First-principles data

r2SCAN+rVV10 predicts that SOCl2 adsorbed on Si(100)-(2×1), with one H on each dimer atom (coverage 0.85 per nm², intact) (remark: at best metastable, as a reacted form is lower in r2SCAN+rVV10) has a net Bader charge on the adsorbate of -0.05 e and a vacuum level shift on adsorption of -0.05 eV.

rev-vdW-DF2 predicts that cyclo[CCCHCHCHCH](ads) on Mo(321) has a net Bader charge on the adsorbate of -1.57 e, a work function change on adsorption (one adsorbate per 1.11 nm²) of -0.40 eV and a highest harmonic wavenumber of the adsorbate of 3068 cm-1.

r2SCAN+rVV10 predicts that chlorotrimethylsilane on the clean Rh(111) surface (molecular adsorption, coverage 1.01 nm⁻²) (remark: at best metastable, as a reacted form is lower in r2SCAN+rVV10) has a net Bader charge on the adsorbate of 0.05 e and a work function change on adsorption of -1.27 eV.

r2SCAN+rVV10 predicts that HexSH adsorbed on amorphous Si3N4 with 4.3 NH2 and 4.3 NH per nm² (molecular adsorption, coverage 0.86 nm⁻²) (remark: one small patch, and a learned potential made the glass; the surface is metastable, as it has a lower form) has a net Bader charge on the adsorbate of -0.03 e and a vacuum level shift on adsorption of 0.07 eV.

r2SCAN+rVV10 gives GaEt3 adsorbed on amorphous InGaZnO4 with 6.9 OH per nm² (molecular adsorption, coverage 0.86 nm⁻²) (remark: one small patch, and a learned potential made the glass; the surface is metastable, as it has a lower form) a net Bader charge on the adsorbate of -0.06 e and a vacuum level shift on adsorption of 0.25 eV.

r2SCAN+rVV10 gives AlMeCl2 adsorbed on bare CoSi2(111), ending in a Si-Co-Si trilayer (molecular adsorption, coverage 0.91 nm⁻²) (remark: at best metastable, as a reacted form is lower in r2SCAN+rVV10) a net Bader charge on the adsorbate of -0.05 e and a work function change on adsorption of -0.32 eV.

r2SCAN+rVV10 predicts that B2H6 on hydroxylated m-HfO2(-111) (2.3 terminal OH, 2.3 bridging OH, 2.3 H2O per nm²) (molecular adsorption, coverage 0.76 nm⁻²) has a net Bader charge on the adsorbate of 0.00 e and a vacuum level shift on adsorption of -0.08 eV.

rev-vdW-DF2 predicts that CCHCHCHCC on Mo/N-terminated β-Mo2N(001) has a net Bader charge on the adsorbate of -2.02 e, a work function change on adsorption (one adsorbate per 1.08 nm²) of -0.08 eV and a highest harmonic wavenumber of the adsorbate of 3052 cm-1.